crystal  case  method  remark  core-level In 3d binding-energy shift (relative to its element's mean in the defect-free film) [eV]
InGaZnO4 in the amorphous state  In atom (neighbours O at 2.00, 2.05, 2.09 and 2.21 Å; nearest metal Zn at 2.96 Å; 2.36 Å from the defect) at an O vacancy (charge +2; the missing O was bonded to 3 In and 1 Zn; nearest metals In at 2.2 Å, Zn at 2.3 Å, In at 2.4 Å, In at 2.6 Å and Ga at 3.1 Å)  r2SCAN ΔSCF  not checked against measurements; a learned potential made the glass; without the cell's charged background, about 0.2 eV higher per unit of positive charge  0.66